Calculated properties

| Compound | Symmetry | observed | Theory | Remark | Orientationally averaged electronic relative permittivity ε_r,∞ |
|---|---|---|---|---|---|
| hexagonal O2 Si1 | #182 | O2 Si1 (α-quartz, P3121): electronic permittivity 2.4 | DFT (LDA) | doubtful: the cells may differ in a second way, such as a distortion that only some of them made, so their differences needn't come from the stated change | 2.169 |